| Compound | Symmetry | Method | Formation energy [eV/atom] |
|---|---|---|---|
| rhombohedral Sc₂BCl | R3̄m | r²SCAN+rVV10 | -1.17 |